First-principles data

When the (0001) surface of Ru2Ir3B3 (P63/mmc) is calculated with RPBE (remark: on the first side of (0001), next to Ir), the barrier to splitting gaseous N2 in RPBE is 2.36 eV, the barrier to splitting adsorbed N2 in RPBE is 2.67 eV, the transition-state energy for splitting N2 in RPBE is 2.36 eV and the energy of N2's fragments side by side in RPBE is 0.90 eV.
When the (10-10) YNi4Ge surface (P6_222, No. 180) is calculated with RPBE (remark: on the Y3Ni2Ge side of (10−10), nearest to Ni), the barrier to splitting gaseous N2 in RPBE is 0.31 eV, the barrier to splitting adsorbed N2 in RPBE is 1.44 eV, the transition-state energy for splitting N2 in RPBE is 0.31 eV and the energy of N2's fragments side by side in RPBE is -0.44 eV.
We ran RPBE on the (10-12) surface of Ta2Co3Ga (P63/mmc) (remark: on (10−12), next to Co and Ta) and found that its barrier to splitting gaseous N2 in RPBE is 0.35 eV, its barrier to splitting adsorbed N2 in RPBE is 1.02 eV and its energy of N2's fragments side by side in RPBE is -1.73 eV.
We ran RPBE on the (10-10) YNi2Zn3 surface (P6/mmm, No. 191) (remark: on (10−10), next to Ni, Y and Zn) and found that its barrier to splitting gaseous N2 in RPBE is 0.70 eV, its barrier to splitting adsorbed N2 in RPBE is 0.91 eV, its transition-state energy for splitting N2 in RPBE is 0.70 eV and its energy of N2's fragments side by side in RPBE is -0.61 eV.